{"compound": "GeTeO4", "space_group": "Cmmm", "method": "PBE", "direction-averaged hole mass mh (harmonic mean) [m0]": 0.564}